First-principles data

rev-vdW-DF2 run on MoOBr on the (111) surface of molybdenum (remark: this method missed its lab check on binding energies) finished: harmonic free energy of adsorption at 10 Pa (200 °C) = -5.53 eV, harmonic free energy of adsorption at 10 Pa (300 °C) = -5.23 eV, harmonic free energy of adsorption at 10 Pa (400 °C) = -4.94 eV